DFT results

| Formula | Symmetry | Case | Functional | Remark | Result |
|---|---|---|---|---|---|
| the reaction ZrCl4* + SiI3* → ZrCl3* + SiClI3* on Si-terminated ZrSi2(021) (axes c < a < b) | - | - | rev-vdW-DF2 | this method missed its lab check; close to its periodic image, so may depend on the cell's size; only an estimate, as no saddle converged; further bonds break past the saddle | activation barrier from the separately adsorbed reactants 1.18 eV |
| Al₃Cu₂ | P-3m1 | free-standing 2 nm thick (0001) film, 20-atomic-layer slab, Al-terminated on both sides, unrelaxed spacing of 0.95 Å to the subsurface Cu layer | RPBE on rescaled r²SCAN geometries | run without spin, though it may be magnetic | density of states at the Fermi level 0.352 states/(eV atom) |
| adsorbed niobium cluster of 4 atoms on clean NiAl(110) | - | lowest-energy 3D or upright configuration | r²SCAN+rVV10 | - | shortest Nb-Nb distance within the cluster 2.44 Å; shortest distance to a surface Ni atom 2.49 Å; net Bader charge on the cluster 0.70 e; net Hirshfeld spin moment on the cluster 0.4 μB; adhesion energy against the free cluster frozen in this shape (positive if bound) 9.24 eV |
| aqueous cleavage of the Si-O bond of Si(CH3)2-O in the ring Si(CH3)2O(SiH2O) (a cluster model of a low-k organosilicate) by F⁻ | - | 3 added explicit waters, c(etchant) = 1 mol/L, along the associative path | ωB97M-V/C-PCM//B3LYP-D4 | this method missed its lab check | Gibbs energy barrier at 25 °C (largest rise from the reactants or any minimum reached first) 39.4 kJ/mol; log10 of the Eyring rate per bond in s⁻¹ (25 °C, 1 mol/L of etchant) 5.9 |
| barium difluoride | Fm-3m | CaF2 prototype, tensile axis ∥ [100], all other σij = 0 | DFT (r2SCAN) | not checked against measurements; in r2SCAN an instability sets in before the peak | engineering tensile strain at the peak stress 50 % |
| 4H-SiC | P63mc | N on C's site next to a vacancy of C, on the hexagonal site of C and the quasi-cubic site of C, net spin 0 μB at charge +1 and 1 μB at charge 0, in a metastable form at charge 0 | r²SCAN + one-dimensional multiphonon theory with HSE06 coupling | the carrier changes its orbital on the way; from an extrapolated curve; other routes probably dominate; such values missed their lab check badly, and real capture can be far faster | direct multiphonon capture cross-section at 300 K (electron capture at charge +1) 2.3e-15 cm² |
| the reaction AlH3Cl* + NiCl* → AlH2Cl* + NiHCl* on Al-terminated Ni2Al3(10-11) | - | - | optB88-vdW//rev-vdW-DF2 | the same calculation in rev-vdW-DF2 missed its lab check | activation barrier from the separately adsorbed reactants 0.60 eV |
| monoclinic ZrO2 | P21/c | Cu on Zr's site, net spin 0 μB at charge -1 and 1 μB at charge -2 | hybrid DFT (HSE06) | the spin is unsure; such energies were too low in their lab check | vertical emission energy if radiative (electron capture at charge -1) 2.73 eV; vertical photoionization energy (electron release from charge -2) 4.97 eV |
| carbon-doped oxide (SiCOH) with one CH3 for every three Si (amorphous Si₃₀C₁₀O₅₅H₃₀ model) | - | reaction Si-CH3 + HBr → Si-Br + CH4 of one molecule with one Si-CH3 bond, at one 1.83 Å Si–C linkage selected for a low-energy saddle point, target Si bonded to 3 O and 1 C, leaving C to 3 H and 1 Si, with Si–C–X angles of 110°, 110° and 112° | r²SCAN+rVV10 | this method missed its lab check on reaction energies; the glass is a bond-switching model | free energy of reaction (each gas at 1 bar, with the by-product removed to the gas, 25 °C) -0.80 eV; free energy of reaction (each gas at 1 bar, with the by-product removed to the gas, 400 °C) -0.75 eV; free energy of reaction (each gas at 1 bar, with the by-product removed to the gas, 900 °C) -0.65 eV |
| otherwise unpassivated AlSb(110) surface | - | reaction AsH3(g) + CH3* → AsH2* + CH4(g) (exchange with a surface group; the molecule's H atom bonds to the surface group's C atom, and the rest of the molecule stays on the surface) at a surface Al atom, Sb-H at a neighbouring site, 1.61 nm² periodic surface cell | ωB97M-V//r²SCAN+rVV10 | not checked against measurements | activation barrier (from the adsorbed state) 1.24 eV; transition-state energy (relative to the separated reactants) 0.33 eV; reverse barrier (from the adsorbed products) 1.37 eV |
| pristine Mo(110) after an uptake of 3.6 F atoms nm⁻² | - | recoil ejection of MoF from the surface, MoF kicked as a unit along the outward surface normal, shared ligands included, bound by 10 Mo-Mo and 2 F-Mo bonds, Mo 1.43 Å below the topmost atom, 0.84 nm² supercell, T = 0 K, one 9.093 eV recoil trajectory | r²SCAN molecular dynamics | - | force pulling the MoF back (at 14.61 fs) 3.61 eV/Å; force pulling the MoF back (at 29.61 fs) 3.32 eV/Å; force pulling the MoF back (at 46.19 fs) 2.24 eV/Å; force pulling the MoF back (at 64.3 fs) 2.22 eV/Å; force pulling the MoF back (at 85.42 fs) 2.07 eV/Å; force pulling the MoF back (at 114.84 fs) 1.53 eV/Å |
| bare θ-TaN(0001), ending in Ta | - | surface Ta atom (bonded to 3 N, and to 2 C and 2 O of the adsorbate; 0.1 Å above the adsorbate-free surface's top heavy atom) beside reacted Mo(CO)6 (split into C5MoO5 (on Ta) and CO (on Ta)), adsorbed at a surface density of 1.12 × 10¹⁴ per cm² | r²SCAN ΔSCF on r²SCAN+rVV10 geometries | its lab check passed, but had no case like this; the surface is metastable, as it has a lower form; its calibration, in a metal, may not carry over; other products may be lower | core-level Ta 4f7/2 binding energy (from the Fermi level, calibrated to one measured line) 23.25 eV |